Calculated properties

Cu in Fm-3m, cubic, atomic Cl adsorbate on the (111)-oriented surface, non-reconstructed (332) vicinal, 11.7 Å terraces separated by close-packed type-B steps with triangular microfacets, Cl at the step in 2-fold coordination with edge Cu, Cl–Cl spacing 7.6 Å along the step / DFT-PBEsol (remark: converged only to about 0.04 eV) / work function change relative to the clean surface: 0.42 eV
Ru in P6<sub>3</sub>/mmc, hexagonal, In solute atom at the (0001) surface, close-packed A step (square-faceted riser), non-reconstructed (01-19) vicinal with terraces of mean width 10.5 Å bounded alternately by A and B steps, In dopant on an outermost-layer Ru site midway between steps, line density 1 per 8.1 Å of step / DFT-PBEsol (remark: converged only to about 0.04 eV) / work function change relative to the clean surface: -0.09 eV